Calculated properties

Formula & Space group & Functional & Remark & Mixing energy relative to ScN and InN in the Fm$\bar{3}$m structure [meV per atom] \\
\hline
cubic ScIn$_3$N$_4$ & Pm$\bar{3}$m, #221 & rev-vdW-DF2 & doubtful: it includes the strain energy of another functional's geometry & 57.24 \\
ScInN2 & P4/mmm & AM05 & doubtful: it includes the strain energy of another functional's geometry & 75.49 \\
orthorhombic Sc$_2$InN$_3$ & Immm, #71 & r2SCAN meta-GGA & - & 37.34 \\